Calculated properties

r²SCAN+rVV10 gives the band of the O-H stretch of OH bonded to Hf (the highest in wavenumber of 3 such; one mode per cell) at the reacting site before the step Hf-O-H* + AlMe3 → Hf-O-AlMe2* + CH4 (earlier: HfCl4 binds at O-H and loses Cl as HCl, then H2O replaces the grafted group's Cl with OH, releasing HCl (three times)) on (101) surface of α-cristobalite SiO2 with 4.9 Q³ silanols/nm² (supercell cross-section 1.6 nm²) a mean length of the stretching bonds of 0.954 Å and a Cartesian force constant between the bond's two atoms (along the bond) of 53.3 eV/Å².